Computed values

crystal, case, functional, remark, energy relative to the start at s = 0.09 Å [meV per 8-atom cell], energy relative to the start at s = 0.15 Å [meV per 8-atom cell], energy relative to the start at s = 0.25 Å [meV per 8-atom cell], energy relative to the start at s = 0.39 Å [meV per 8-atom cell], energy relative to the start at s = 0.48 Å [meV per 8-atom cell]
an NbOI2-type monolayer of NbOBr2, "at +4% biaxial strain, uniform polarization reversal at fixed lattice, s is the path length over all atoms", r2SCAN+rVV10, not checked against measurements, 16.0, 74.1, 170.40, 51.0, 19.8